{"formula": "vanadium pentoxide (V₂O₅)", "sg": "No. 62", "xc": "r2SCAN meta-GGA", "G [GPa]": 30, "elastic modulus [GPa]": 71}
{"formula": "In₃Mg", "sg": "No. 221", "xc": "r2SCAN meta-GGA", "G [GPa]": 11, "elastic modulus [GPa]": 32}